First-principles data

compound	case	theory	remark	result
α-cristobalite SiO2(101) with 4.9 Si-H per nm²	reaction Mo(CO)6 → Mo(CO)5* + CO, 1.63 nm² cell	rev-vdW-DF2//r²SCAN+rVV10	not checked against measurements	reaction energy (from the separated reactants to the adsorbed products) 0.94 eV; reaction energy (from the separated reactants to the separated products) 1.04 eV; desorption energy of the gaseous product 0.11 eV
bare copper(111)	bis(ethylcyclopentadienyl)ruthenium adsorbed on a full inhibitor layer of 1,2-ethanedithiol (bound by ethanedithiol → C2H5S2* + ½ H2; 6.1 per nm²), less one molecule per cell,, 1.48 nm² supercell	rev-vdW-DF2//r²SCAN+rVV10	not checked against measurements; the reference layer relaxed to a lower form	molecular adsorption energy (negative if bound) -0.75 eV
bare W(110)	MoOF4 adsorbed on a full inhibitor layer of butanethiol (bound by BuSH → C4H9S* + ½ H2; 6.1 per nm²), less one molecule per cell,, 1.48 nm² cell, gas at 10 Pa	transition-state theory on r²SCAN+rVV10	not checked against measurements; it binds more strongly between the inhibitors; the adsorbed precursor is ionized, so this holds only at about one per cell; the reference layer relaxed to a lower form; with estimated vibrations	log10 of the equilibrium fractional coverage by the intact molecule, ignoring reactions (400 °C) -0.1
TiN(111) ending in a complete oxygen layer at the would-be nitrogen sites, with every third O atom bonded to H	reaction Mo(PhEt)2 → Mo(PhEt)* + PhEt (Mo(PhEt)2 = bis(ethylbenzene)molybdenum), 1.62 nm² supercell	r²SCAN+rVV10	not checked against measurements	reaction energy (from the separated reactants to the separated products) 0.13 eV
amorphous HfO2 with 6.7 OH per nm²	reaction O-H* + Y(MeCp)3 → O-Y(MeCp)2* + MeCpH (Y(MeCp)3 = tris(methylcyclopentadienyl)yttrium) at a full inhibitor layer of butanethiol (bound by BuSH + OH* → C4H9S* + H2O; 3.3 per nm²), less one molecule per cell,, 1.19 nm² cell	r²SCAN+rVV10	not checked against measurements; one patch of a glass that a learned potential made; the separated products may be too high	reaction energy (from the separated reactants to the separated products) -0.21 eV
bare ruthenium(0001)	reaction Ru(EtCp)2 → C14H17Ru* + H* (by C-H scission; Ru(EtCp)2 = bis(ethylcyclopentadienyl)ruthenium) at a full inhibitor layer of CF3C2H4SH (bound by CF3C2H4SH → C3H4SF3* + ½ H2; 5.7 per nm²), 1.57 nm² periodic slab, gas held at 10 Pa	transition-state theory on optB88-vdW//r²SCAN+rVV10	not checked against measurements; from a constrained structure, not a true saddle; the final products' energy is unknown; with estimated vibrations	log10 of the net rate per site in s⁻¹, ignoring competing reactions (150 °C) -75.4; log10 of the net rate per site in s⁻¹, ignoring competing reactions (250 °C) -61.3; log10 of the net rate per site in s⁻¹, ignoring competing reactions (350 °C) -51.7